Computed values

the (211) cubic ordered Ge0.625Si0.375 surface in P-43m was studied in r2SCAN (remark: may be polar), where its surface formation energy equals 1.31 J/m².
Within r2SCAN, tetragonal AlGaSiS4 in I-4 is found to have a bulk elastic modulus of 29 GPa.
PbFCl-type SrIF was studied in r2SCAN+rVV10, where its atomic volume equals 26.4 Å3/atom.
Sc2ZrCd2B4 in P-3m1 was studied in r2SCAN, where its formation enthalpy equals -0.71 eV atom⁻¹.
Within r2SCAN+D4, monoclinic ZnSiO4H2 in C2 is found to have a formation enthalpy of -1.90 eV atom⁻¹.
Mg3Ni7B2C in Cm (no spin) was studied in r2SCAN, where its D_calc equals 5.88 g/cm³, its crystal binding energy relative to isolated atoms equals 4.60 eV atom⁻¹ and its density of states at the Fermi level equals 0.443 per eV per atom.
Within HSE06, monoclinic GaAgOS in P21/c is found to have a calculated minimum direct band gap of 2.07 eV and a calculated electronic band gap Eg with SOC included of 1.92 eV.
orthorhombic SnCaBa2Te4 in Ama2 was studied in HSE06, where its formation enthalpy equals -1.52 eV atom⁻¹.
tetragonal Hf5Si4 in P41212 was studied in r2SCAN, where its atomic volume equals 17.7 Å3/atom.
the (101) tetragonal CdBa2TeO6 surface in I4/m (against: water) was studied in band alignment (HSE06, as a correction to r2SCAN+rVV10) (remark: about 1.7 eV less on a face of like energy), where its band-edge margin for hydrogen production at pH 7 with the HSE06 hybrid functional equals 1.64 eV.
Within r2SCAN+rVV10, the (101) orthorhombic CuGdSrSe3 surface in Pnma is found to have an EA (semi-local DFT) of 4.22 eV and an IE (semilocal DFT) of 5.53 eV.
hexagonal Ga2Gd in P6/mmm was studied in r2SCAN, where its maximum on-site magnetic moment equals 7.17 Bohr magnetons, its magnetization equals 0.00 T, its abs((N_↑ − N_↓)/(N_↑ + N_↓)) at EF equals 0.00 % and its ferromagnetic stabilization energy relative to the lowest competing magnetic order equals -9 meV per magnetic atom.